When an ordered monolayer of the thiol C10H5F17S (R-SH → RS* + ½ H2, R = 1H,1H,2H,2H-perfluorodecyl) on bare Cu(111) surface (3.04 molecules/nm², 1 per cell) is calculated with r2SCAN+rVV10 on rev-vdW-DF2 geometries (remark: not checked against measurements), the Φ_bare is 4.94 eV.